First-principles data

crystal & symmetry & method & result \\
\hline
La3AsSe6 & Cmc2_1, orthorhombic & r2SCAN+rVV10 & E_form -1.74 eV per atom \\
Zn2InO2(PO4) & C2/c & r²SCAN & electron effective mass mn* (density of states) 0.35 m₀; effective density of states in the conduction band at 300 K 5.1e+18 per cm³; energy separation to the next conduction band 2.50 eV; hole mass 2.7 m₀; valence band DOS mass 5.1 m₀; effective density of states in the valence band at 300 K 2.9e+20 per cm³ \\
La3IrGe3 & C2/m, monoclinic & r²SCAN & average net Bader charge per La atom 1.37 e; average net Bader charge per Ir atom -1.45 e; average net Bader charge per Ge atom -0.88 e \\
Na5PbO5 & C2/m, monoclinic & r²SCAN & TC 116 K; magnetic transition temperature (MFA) 236 K; Weiss temperature 235 K; magnon bandwidth 678 meV \\
Gd2YMg3Rh2Cu & Amm2, orthorhombic & r²SCAN & Rh 4d electron count per atom (filled states) 8.6; centroid of the occupied Rh 4d PDOS (EF = 0) -2.32 eV; Cu 3d electron count per atom (filled states) 9.8; centroid of the occupied Cu 3d PDOS (EF = 0) -3.31 eV \\
MnNi2AuN & P4/mmm, tetragonal & r²SCAN & real part ε1 of the complex permittivity for 633 nm light 4.4; imaginary part of the dielectric constant at a wavelength of 633 nm 18 \\
MnIBr & P2_1/c, monoclinic & r2SCAN+U+rVV10 & shortest Mn–Br bond length 2.70 Å; shortest Mn–I bond length 2.88 Å \\
Ag3MnBr2F6 & C2/m, monoclinic & r2SCAN+U & (ρλ)_max (worst transport axis) 101 ×10⁻¹⁶ Ω m²; degree of spin polarization of the current 42 % \\